Calculated properties

compound & symmetry & functional & density [g/cm³] & energy above competing phases [meV/atom] & cohesive energy [eV/atom] & states at Fermi level [per eV per atom] \\
\hline
AuGe$_{2}$Ni & #164 & DFT-r2SCAN & 10.28 & 42 & 4.05 & 0.41 \\